DFT results

Formula, Symmetry, Case, Theory, Remark, "Classical thermal barrier for electron capture from the 1D configuration-coordinate model, starting charge state +1 [eV]", Marcus barrier for electron capture in charge state +1 [eV]
monoclinic HfO2, -, "H_i–Nb_Hf center, spin state with total moment 1 μB for defect charge +1 and 0 μB for defect charge 0, metastable form of the defect at charge +1", r2SCAN meta-GGA, "a lower electronic state was found; one vibration describes it poorly; such barriers missed their lab check, and real ones can be far lower", 0.14, 0.01
quartz (SiO2), "P3221, #154", "V_O–V_O center, spin state with total moment 1 μB for defect charge +1 and 0 μB for defect charge 0, metastable form of the defect at charge 0", HISS, "one charge is never the lowest (negative U); such barriers missed their lab check, and real ones can be far lower", 0.54, 0.44